According to DFT-r2SCAN, the (100) surface of Sr3YMg4 (space group P4/mmm) (ending in half a plane of Mg over Sr3Y) has a workfunction of 3.12 eV.